Computed values

| Compound | Space group | Method | Result |
|---|---|---|---|
| Co4Mn3Cr | I4/mmm, #139 | r2SCAN | CIE L* 80; redness (a*) 6; CIELAB b* 4; C* 7 |
| PdCaSi | Pnma, #62 | r2SCAN | ratio of absorption cross-section to particle volume for a small sphere suspended in water at wavelengths of 400 to 700 nm 26 μm²/μm³; ratio of absorption cross-section to particle volume for a small sphere suspended in water at wavelengths of 700 to 1350 nm 6.4 μm²/μm³ |
| TiPb2CsCl8 | P-1, #2 | r²SCAN+U+rVV10 | absolute value of the spin moment μ_S at the Ti site (SOC included) 0.83 μB; total spin magnetization with SOC 1.00 μB per formula unit |
| Ni3CoSi4 | Pm, #6 | r2SCAN | elastic constant C11 321 GPa; elastic constant C12 190 GPa; elastic constant C13 96.6 GPa; elastic constant C22 223 GPa; elastic constant C23 156 GPa; elastic constant C33 287 GPa |
| Sr2ZnRhO6 | Fm-3m | r²SCAN shifted to the HSE06 gap | refractive index extrapolated to infinite wavelength 3.10; optical permittivity ε_opt 9.59; optical constant n at 589 nm 1.80; absorption threshold for vertical transitions at α = 1 μm⁻¹ 1.12 eV; theoretical absorption threshold measured from the band-gap energy 0.16 eV; absorption threshold for vertical transitions at α = 10 μm⁻¹ 1.46 eV |
| RbCoOSe | P21 | r²SCAN+rVV10 | mean atoms-in-molecules (AIM) basin volume for Rb 28.8 Å3; mean atoms-in-molecules (AIM) basin volume for Co 11.3 Å3; mean atoms-in-molecules (AIM) basin volume for O 12.6 Å3; mean atoms-in-molecules (AIM) basin volume for Se 41.6 Å3 |
| RbCe2SbS8 | Cm | HSE06 | theoretical energy band gap 1.90 eV |
| AcYTl2Se4 | P2/m, #10 | r²SCAN+rVV10 | valence-band separation E_v1 − E_v2 0.70 eV |